First-principles data

Task: estimate the r2SCAN with semicore states result for a Zn atom (bonded to 4 O at 1.89 to 2.06 Å) in amorphous InGaZnO4 with a low mass density of 5.53 g cm⁻³ (non-defective cell, melt-quench realization 4) (remark: such values missed their lab check; a learned potential made the glass).
Answer: C_Q(⁶⁷Zn) -21.5 MHz